Computed values

When the (122) surface plane of ordered GaSb0.5As0.5 (space group Pmn21, no. 31) is calculated with r2SCAN+rVV10, the specific surface energy is 0.7 J m⁻².